Ge (Fd-3m), P on Ge's site at the intrinsic stacking fault on (111), charge 0, with its carrier, as in a heavily doped crystal | r²SCAN (VASP) (remark: not checked against measurements) | segregation energy (on the site nearest the fault plane, negative if bound) -0.041 eV
Ru (No. 194), Ir substituting for Ru at the (10-12) coherent twin boundary | RPBE on r²SCAN geometries (remark: not checked against measurements) | segregation energy (on the tighter site in the fault plane, negative if bound) 0.054 eV | segregation energy (on the lowest site near the fault, negative if bound) 0.016 eV